First-principles data

We ran DFT (r2SCAN) on Hf at the vanadium position (Hf_V) (site 2 of 2) in a sheet of V2MoO8 (substitution level 1/6) (remark: doubtful: it includes the strain energy of another functional's geometry) and found that its ΔE_sub is -0.25 eV.